Zr2AlRu3 in P-3m1 was studied in PBEsol (remark: doubtful), where its mixing enthalpy with respect to Pm$\bar{3}$m ZrRu and Pm$\bar{3}$m AlRu equals -40.72 meV per atom.